Calculated properties

Calculations on YHo2K3O6 (space group C2/m) with r2SCAN yield an effective hole mass parallel to a of 1.6 m_e, a m*h,b of 1.7 m_e and an effective hole mass along the ab-plane normal of 7.2 m_e. Calculations on In3MnCl5 (space group I4/mcm) with r2SCAN+U+rVV10 yield an ab-plane hole mass of 0.46 m_e and a c-axis hole effective mass of 8.0 m_e.